Computed values

## amorphous HfO2 film surface with an areal OH density of 6.7/nm², reaction O-H* + Ru(EtCp)2 → O-Ru(EtCp)* + EtCpH (Ru(EtCp)2 = bis(ethylcyclopentadienyl)ruthenium) at a full inhibitor layer of (dimethylamino)trimethylsilane (bound by SiMe3(NMe2) + H* → SiC3H9* + C2H7N; 2.5 per nm²), 1.19 nm² cell, gas at 10 Pa
transition-state theory on r2SCAN+rVV10 results
remark: not checked against measurements; an unconfirmed saddle; one patch of a glass that a learned potential made; with estimated vibrations
Arrhenius activation energy of the surface reaction starting from the adsorbed state at 250 °C: 3.06 eV
log10 of the pre-exponential factor for the reaction from the adsorbed state in s⁻¹ at 250 °C: 12.5
decadic logarithm of the rate coefficient in s⁻¹ for reaction out of the adsorbed state at 250 °C: -17.0
lg of the reactive collision probability at the surface at 250 °C: -27.7

## amorphous SiO2 film surface with an areal OH density of 4.1/nm², reaction O-H* + Si(nPr)Cl3 → O-Si(nPr)Cl2* + HCl (Si(nPr)Cl3 = trichloro(propyl)silane), 1.45 nm² cell, gas at 10 Pa
transition-state theory on HSE06-D3(BJ)//r2SCAN+rVV10 results
remark: r2SCAN+rVV10 missed its lab check on sticking probabilities; one patch of a glass that a learned potential made; the slab has a lower form
Arrhenius activation energy of the surface reaction starting from the adsorbed state at 250 °C: 1.37 eV
decadic logarithm of the rate coefficient in s⁻¹ for reaction out of the adsorbed state at 250 °C: -1.8
log10(k_rev/s⁻¹) at 250 °C: -3.2
lg of the reactive collision probability at the surface at 250 °C: -11.1

## bare TiN(100), reaction WF6 → WF5* + F* at a full inhibitor layer of butanethiol (bound by BuSH → C4H9S* + ½ H2; 5.6 per nm²), 1.78 nm² cell, gas at 10 Pa
transition-state theory on r2SCAN+rVV10 results
remark: not checked against measurements; an unconfirmed saddle; its electronic state is in doubt; other bonds change too; the inhibitors move aside, over an unknown barrier; the reference layer relaxed to a lower form; with estimated vibrations
Arrhenius activation energy of the surface reaction starting from the adsorbed state at 400 °C: 1.40 eV
log10 of the pre-exponential factor for the reaction from the adsorbed state in s⁻¹ at 400 °C: 10.9
decadic logarithm of the rate coefficient in s⁻¹ for reaction out of the adsorbed state at 400 °C: 0.4
log₁₀ of the forward reaction rate per surface site (s⁻¹) at 400 °C, back reaction ignored: -8.6

## amorphous Si3N4 with surface densities of 4.3 NH2 and 4.3 NH per nm², reaction MeSH → SMe* + H* (by S-H scission, opening one of the surface's Si-N bonds; MeSH = methanethiol), 1.16 nm² cell, gas at 10 Pa
transition-state theory on HSE06-D3(BJ)//r2SCAN+rVV10 results
remark: r2SCAN+rVV10 missed its lab check on sticking probabilities; its edge-sharing tetrahedra may be unusually reactive; one patch of a glass that a learned potential made; the slab has a lower form; with estimated vibrations
Arrhenius activation energy of the surface reaction starting from the adsorbed state at 250 °C: 0.70 eV
decadic logarithm of the rate coefficient in s⁻¹ for reaction out of the adsorbed state at 250 °C: 6.4
log10(k_rev/s⁻¹) at 250 °C: 7.9
log₁₀ of the forward reaction rate per surface site (s⁻¹) at 250 °C, back reaction ignored: 0.7

## bare Ru(0001), reaction TiCl4 → TiCl4* (between the inhibitors) at a full inhibitor layer of bis(dimethylamino)dimethylsilane (bound by SiMe2(NMe2)2 → SiC6H17N2* + ½ H2; 1.9 per nm²), 1.57 nm² cell, gas at 10 Pa
transition-state theory on r2SCAN+rVV10 results
remark: not checked against measurements; from a constrained structure, not a true saddle; the adsorbed precursor is ionized, so this holds only at about one per cell; the inhibitors move aside, over an unknown barrier; the top may be a constrained point on the way into the layer; with estimated vibrations
Arrhenius activation energy of the surface reaction starting from the adsorbed state at 250 °C: 0.07 eV
log10 of the pre-exponential factor for the reaction from the adsorbed state in s⁻¹ at 250 °C: 13.0
decadic logarithm of the rate coefficient in s⁻¹ for reaction out of the adsorbed state at 250 °C: 12.4

## clean W(110) surface, reaction Mo(NtBu)2(NMe2)2 → Mo(NtBu)2(NMe2)* + NMe2* (Mo(NtBu)2(NMe2)2 = bis(tert-butylimido)bis(dimethylamido)molybdenum) at a full inhibitor layer of butanethiol (bound by BuSH → C4H9* + S* + ½ H2; 2.7 per nm²), 1.48 nm² cell, gas at 10 Pa
transition-state theory on optB88-vdW//r2SCAN+rVV10 results
remark: not checked against measurements; an unconfirmed saddle; the inhibitors move aside, over an unknown barrier; with estimated vibrations
Arrhenius activation energy of the surface reaction starting from the adsorbed state at 250 °C: 1.46 eV
decadic logarithm of the rate coefficient in s⁻¹ for reaction out of the adsorbed state at 250 °C: -4.8
log10(k_rev/s⁻¹) at 250 °C: 5.2
log₁₀ of the forward reaction rate per surface site (s⁻¹) at 250 °C, back reaction ignored: -10.6

## amorphous Al2O3 film surface with an areal OH density of 7.2/nm², reaction [C5H9O2]* + Mo(CO)6 → [C5H9O2]Mo(CO)5* + CO at a full inhibitor layer of pivalic acid (bound by tBuCOOH + OH* → C5H9O2* + H2O; 3.6 per nm²), less one molecule per cell,, 1.11 nm² cell, gas at 10 Pa
transition-state theory on HSE06-D3(BJ)//r2SCAN+rVV10 results
remark: not checked against measurements; one patch of a glass that a learned potential made; the slab has a lower form; with estimated vibrations
Arrhenius activation energy of the surface reaction starting from the adsorbed state at 250 °C: 1.79 eV
decadic logarithm of the rate coefficient in s⁻¹ for reaction out of the adsorbed state at 250 °C: -5.0
log10(k_rev/s⁻¹) at 250 °C: 8.0
lg of the reactive collision probability at the surface at 250 °C: -16.8

## bare Mo(110), reaction AlEt3 → AlEt2* + Et* (AlEt3 = triethylaluminium) at a full inhibitor layer of aniline (bound by aniline → C6H6N* + ½ H2; 2.6 per nm²), less one molecule per cell,, 1.54 nm² cell, gas at 10 Pa
transition-state theory on optB88-vdW//r2SCAN+rVV10 results
remark: not checked against measurements; an unconfirmed saddle; with estimated vibrations
Arrhenius activation energy of the surface reaction starting from the adsorbed state at 250 °C: 0.45 eV
decadic logarithm of the rate coefficient in s⁻¹ for reaction out of the adsorbed state at 250 °C: 8.7
log10(k_rev/s⁻¹) at 250 °C: 10.0
log₁₀ of the forward reaction rate per surface site (s⁻¹) at 250 °C, back reaction ignored: 4.3